[r2SCAN meta-GGA] Ti3Nb2Al3 in Immm: magnetic moment per atom = 0.00 μ_B/atom
[r2SCAN meta-GGA] Ni3Ru2Ir4 in C2/m: magnetic moment per atom = 0.00 μ_B/atom
[r2SCAN meta-GGA] LaOsO5 in C2/c: magnetic moment per atom = 0.00 μ_B/atom
[r2SCAN meta-GGA] KNa2CuF8 in P-1: magnetic moment per atom = 0.00 μ_B/atom
[r²SCAN+rVV10] K2TaCl4F2 in C2/m: magnetic moment per atom = 0.00 μ_B/atom
[r²SCAN+U] RbVCl2F in P4/mmm: magnetic moment per atom = 0.00 μ_B/atom
[r2SCAN meta-GGA] Ca5Ge3H in I4/mcm: magnetic moment per atom = 0.10 μ_B/atom
[r2SCAN meta-GGA] Rb2Cr3As3 in Amm2: magnetic moment per atom = 0.34 μ_B/atom
[r²SCAN+U] NaMnAm3Ti3O12 in P1: magnetic moment per atom = 0.00 μ_B/atom
[r2SCAN meta-GGA] NbFe3 in P63/mmc: magnetic moment per atom = 1.54 μ_B/atom
[r²SCAN+U] Na3Ce3CrO8 in R-3m: magnetic moment per atom = 0.33 μ_B/atom
[r2SCAN meta-GGA] Ba12Pd6Bi in Im-3: magnetic moment per atom = 0.05 μ_B/atom